Computed values

Na2H4AlO4Cl in P4/nmm, #129, Cl_{i}^{0} defect, 48-atom cell | PBEsol+D3(BJ) | cell spin magnetic moment 1 μ_B | highest spin moment of any atom 0.281 μ_B